Calculated properties

Formula  Case  Theory  Remark  Result
the reaction CH3OH* → CH3* + OH* on Ir(111) precovered with 7.8 Cl per nm²  1.03 nm² cell  rev-vdW-DF2  this method missed its lab check on clean surfaces' barriers; the search may have missed a lower arrangement of the layer; a lower path, on which other bonds change too, may exist  transition-state energy relative to the gas-phase reactant 2.05 eV; ΔETS relative to the clean surface (gas-phase reference for both) 0.60 eV
amorphous ternary oxide containing indium and gallium in a mole ratio of 1 to 2  O atom (bonded to 2 In and 1 Ga; to 2 In and 2 Ga without the defect; 2.88 Å from the defect) at an O vacancy (charge +2; the missing O was bonded to 3 In and 1 Ga; nearest metals Ga at 2.3 Å, In at 2.3 Å, In at 2.4 Å, In at 2.7 Å and Ga at 2.9 Å)  LAK on r²SCAN geometries  such values missed their lab check; a learned potential made the glass  ¹⁷O NMR quadrupolar coupling parameter C_Q 2.76 MHz
hydroxylated β-Ga2O3(010) surface (5.8 terminal OH nm⁻², 5.8 bridging OH nm⁻²)  reaction O-GaCl2* + H2O → O-GaCl(OH)* + HCl (co-reactant's ligand exchange; following O-H* + GaCl3 → O-GaCl2* + HCl; the grafted Ga is bonded to one O and two OH of the surface), 1.37 nm² surface cell  transition-state theory on rev-vdW-DF2//r²SCAN+rVV10  r2SCAN+rVV10 missed its lab check on barriers; the barrier may be largely the molecule's release from another site; the saddle may be that of another motion  log10 of the surface reaction rate constant in s⁻¹, starting from the adsorbed state, at 300 °C 2.6; log10 of the surface reaction rate constant in s⁻¹, starting from the adsorbed state, at 400 °C 4.0
gas-phase abstraction reaction (EtCp)Rh(CO)2 + CH3 → Rh(cyclo[C(CH2CH2)CHCHCHCH])(CO)2 + CH4  -  transition-state theory with Eckart tunneling on PW6B95-D3(BJ)//ωB97X-D3(BJ)  not checked against measurements  log10 k at 100 °C (high-pressure limit, k in cm³ molecule⁻¹ s⁻¹) -19.0; log10 k at 200 °C (high-pressure limit, k in cm³ molecule⁻¹ s⁻¹) -18.0; log10 k at 300 °C (high-pressure limit, k in cm³ molecule⁻¹ s⁻¹) -17.3; log10 k at 400 °C (high-pressure limit, k in cm³ molecule⁻¹ s⁻¹) -16.7